{"compound": "Cs2Sn2O3", "space_group": "I213", "method": "DFT (r2SCAN)", "magnetization M [μB/atom]": 0.00}
{"compound": "KRhPb4", "space_group": "P4/nbm, No. 125", "system": "(001) surface plane, another termination", "method": "DFT-PBE", "surface energy per unit area [J/m2]": 0.25}
{"compound": "Cu2O, doped with 10^18.3 cm⁻³ Na, grown at 1000 °C with anion share 1 and 10^−2 bar of hydrogen, annealed at 775 °C", "method": "VASP (PBEsol with hybrid band edges)", "remark": "hydrogen from H2 or its compound with the anion, whichever gives it the lower chemical potential", "log₁₀(compensating charge density/cm⁻³)": 19.6}
{"compound": "Ra2BaTiO5", "space_group": "C2/m, No. 12", "method": "DFT (r2SCAN)", "bulk modulus (K) [GPa]": 79, "rigidity modulus [GPa]": 39, "elastic modulus [GPa]": 101}
{"compound": "Ca4P2O", "space_group": "I4/mmm, No. 139", "method": "DFT (r2SCAN)", "density ρ [g/cc]": 2.62}
{"compound": "LuCoNi", "space_group": "Imma, No. 74", "method": "DFT (r2SCAN)", "E_form [eV per atom]": -0.31}
{"compound": "K2PO4", "space_group": "C2/m, No. 12", "method": "DFT (r2SCAN)", "magnetization M [μB/atom]": 0.00}
{"compound": "ZnInIO6", "space_group": "P321, No. 150", "method": "HSE06+D3", "calculated energy band gap [eV]": 3.28}